Simulation summary

compound & method & remark & result \\
\hline
the gas-phase reaction AlH2Me → AlH2 + Me & PBE0-D3(BJ) & - & interatomic distance from aluminum to the carbon atom of the leaving ligand in the reactant 1.949 angstrom; cumulative Wiberg-Mayer bond order of the leaving ligand to the remaining fragment 0.86; relaxed force constant (1/compliance constant) of the scissile bond 232 N/m; Σq_Bader over the atoms of the leaving ligand, reactant state -0.75 e; electronic dissociation energy to frozen fragments 384 kJ mol⁻¹ \\
the gas-phase reaction ZrCpI3 → ZrCpI2 + I & r2SCAN-D4//PBE0-D3(BJ) & not checked against measurements & enthalpy of bond dissociation at 298 K 308.7 kJ mol⁻¹ \\